{"compound": "CdMoTe₂", "space_group": "Cm", "method": "r2SCAN+rVV10", "atomic volume [Å^3/atom]": 30.9}
{"compound": "Ir₆In₂B", "space_group": "Fm-3m", "method": "r2SCAN", "modulus of rigidity (G) [GPa]": 110, "Young's modulus of elasticity [GPa]": 291}
{"compound": "Sc₂ZrO₅", "space_group": "P2₁/c", "method": "r2SCAN", "net magnetization [μ_B/atom]": 0.00}
{"compound": "V₂CoGeSb", "space_group": "P-6m2", "method": "r2SCAN", "current spin polarization along the optimal direction [%]": 0.00, "maximal altermagnetic spin-splitting energy [eV]": 0.28, "average altermagnetic spin splitting [eV]": 0.025}
{"compound": "Pb₂Cu₂O₇", "space_group": "Fd-3m", "method": "r2SCAN+U", "bulk modulus B [GPa]": 175}
{"compound": "Ga₂Te", "space_group": "P-1", "method": "r2SCAN+rVV10", "atomic volume [Å^3/atom]": 26.2}
{"compound": "LiNd₂RuO₆", "space_group": "P2₁/c", "method": "r2SCAN", "remark": "4f moments left out", "net magnetization [μ_B/atom]": 0.00}
{"compound": "LiMn₂Pd₃", "space_group": "P2/m", "method": "r2SCAN", "atomic volume [Å^3/atom]": 14.4}